DFT results

r2SCAN+D4 run on Hf3Se2 (space group I4/mmm, No. 139) finished: E_f = -1.08 eV per atom
derived from AMSET without the carriers' screening of phonons (r2SCAN's bands fitted to HSE06's, with spin-orbit coupling), and from the phonons' Boltzmann equation (r2SCAN) run on Mg5SeS4 (space group I4/mmm) finished: n-type zT_max at 900 K with κ_lat extrapolated from 300 K = 0.237
G0W0 from r2SCAN run on LiSc2Ir (space group Fm-3m) finished: inelastic lifetime τ of 2 eV electrons in the G0W0 approximation = 5.4 fs, hot-electron inelastic mean free path at 2 eV calculated with G0W0 = 1.1 nm, hot-electron inelastic mean free path at 5 eV calculated with G0W0 = 0.4 nm, hot-hole lifetime at 2 eV (G0W0) = 4.8 fs, hole IMFP at 2 eV (G0W0) = 1.5 nm
r2SCAN+rVV10 run on Y5Te8 (space group C2/m, No. 12), (001) face finished: surface formation energy = 0.52 J m-2
r2SCAN meta-GGA run on PbTaS2 (space group P-6m2, No. 187) finished: magnetization M = 0.00 Bohr magnetons per atom
DD-r2SCANH with spin-orbit coupling run on Sc2GeO5 (space group C2/c, No. 15) finished: bandgap difference (lowest direct − fundamental, DD-r2SCANH) = 0.01 eV
r2SCAN+rVV10 run on marcasite FeS2 (space group Pnnm) finished: E_f = -0.57 eV per atom; vs experiment: formation enthalpy = -169.4 kJ/mol, or -0.5852 eV/atom (marcasite, 298 K)
r2SCAN meta-GGA run on Pr2Ir3Al9 (space group Cmcm, No. 63) finished: r2SCAN electron-phonon resistivity at room temperature in the lowest-resistivity direction = 27.99 μΩ-cm
r2SCAN meta-GGA run on YPdAl (space group Pnma) finished: modulus of rigidity = 33 GPa, modulus of elasticity = 89 GPa
the Bethe-Salpeter equation (on r2SCAN's bands) run on cubic spinel ZnIn2O4 finished: Eb^BSE (lowest singlet exciton) = 0.172 eV, energy spacing from the lowest singlet exciton (S1) to the first nondark one = 151 meV, E(S1) − E(T1) = 10.0 meV
r2SCANh, of the electrons alone, at long wavelengths run on Mg2CdSe3 (space group Cc, No. 9) finished: Δn = 0.004, refr. index = 2.164
r2SCAN+rVV10 run on CuIn4AlSe8 (space group P-42m, No. 111) finished: magnetization M = 0.00 Bohr magnetons per atom